Compound; Space group; System; Functional; Remark; Substitution energy [eV]
Ni6CuGe; P-6m2; Fe-for-Ni substitution (Fe(Ni)) (site 1 of 2), 1 out of 18; r2SCAN; doubtful: it includes the strain energy of another functional's geometry; -0.10
Ti4Co7Ge6; Im-3m; Ga substituting for Co (6-fold site), 1 in 14; PBEsol; -; 3.33